{"formula": "V2Pt9Zn", "sg": "P4/mmm, no. 123", "case": "neutral vacant Pt site (site 3 of 4), 48-atom cell, from the pure elements", "xc": "r²SCAN", "energy of formation [eV]": 1.72}
{"formula": "Ag2GeTe3", "sg": "Cm, no. 8", "xc": "HSE", "density of states within about 0.4 eV of the Fermi energy [states/eV per atom]": 0.171}